DFT results

According to revPBE+D3(BJ), AgLi3F4 (Im-3m) (remark: doubtful: it includes the strain energy of another functional's geometry) has a ΔH_mix relative to AgF (Pm-3m) and LiF (Pm-3m) of 159.7 meV per atom.
At the r2SCAN+rVV10 level, AgLiF2 (P4/mmm) (remark: doubtful: it includes the strain energy of another functional's geometry) shows a ΔH_mix relative to AgF (Pm-3m) and LiF (Pm-3m) of 160.2 meV per atom.